{"compound": "Si-I", "system": "pair made of an interstitial oxygen atom and an interstitial oxygen atom", "method": "HSE", "binding energy Eb (positive if bound) for p-type limit, EF = Ev [eV]": 0.39, "binding energy Eb (positive if bound) for EF = Ev + Eg/2 [eV]": 0.39, "binding energy Eb (positive if bound) for n-type limit, EF = Ec [eV]": 0.39, "binding energy Eb (positive if bound) for neutral defects [eV]": 0.39}
{"compound": "monoclinic ZrO2", "space_group": "P2_1/c", "system": "pair made of zirconium-site niobium and the zirconium vacancy", "method": "r²SCAN", "remark": "the host may rearrange around Nb_Zr–v_Zr(+1); the host may rearrange around v_Zr(0); v_Zr can rearrange into a lower defect", "binding energy Eb (positive if bound) for Nb_Zr^+1 + V_Zr^0 ⇌ (Nb_Zr-V_Zr)^+1 [eV]": 0.22}